First-principles data

## trigonal GeSi3 (P3m1)
DFT-LDA results
atomic volume: 20 Å^3/atom

## orthorhombic ZrTiGe2 (Amm2)
PET-MAD-S 1.6 (machine-learned potential) results
atomic volume: 18 Å^3/atom